1. monoclinic Ni2CrTe3 (P21/m): r2SCAN+rVV10 states at the Fermi level 0.42 per eV per atom
2. trigonal SrCa2Sb2 (P-3m1): r2SCAN+rVV10 mean Bader charge (Sr) 1.44 e, mean Bader charge (Ca) 1.39 e, mean Bader charge (Sb) -2.11 e
3. hexagonal Ni6Sn2Si (P-62m): DFT-r2SCAN field gradient Vzz (Sn) 12.8 ×10²¹ V/m², field gradient's asymmetry (Sn) 0.00, field gradient Vzz (Si) -0.25 ×10²¹ V/m², field gradient's asymmetry (Si) 0.00
4. rhombohedral Ba2Pt3O8 (R-3m): DFT-r2SCAN electron mass (in the ab plane) 2.6 m_e, electron mass (along c) 2.4 m_e
5. Au6Zn2Ge (C2/m): DFT-r2SCAN colour CIELAB (L*) 88, colour CIELAB (a*) 1, colour CIELAB (b*) 4, colour CIELAB (C*) 4
6. KCdBO3 (P63/mmc): r2SCAN shifted to the HSE06 gap refractive index at long wavelengths 1.72, electronic permittivity 2.97, refractive index at 589 nm 1.74, birefringence at long wavelengths 0.020, birefringence at 589 nm 0.023, Abbe number 49
7. monoclinic Ba3O2At2 (C2/m): r2SCAN+rVV10 electron effective mass 0.67 electron masses
8. Ca2Cu3AgGe4 (P-4m2): DFT-r2SCAN electrons per atom (filled shells, Cu 3d) 9.7, band centre from the Fermi level (filled shells, Cu 3d) -3.40 eV, electrons per atom (filled shells, Ag 4d) 9.7, band centre from the Fermi level (filled shells, Ag 4d) -5.41 eV, electrons per atom (filled shells, Ge 4s) 1.6, band centre from the Fermi level (filled shells, Ge 4s) -8.53 eV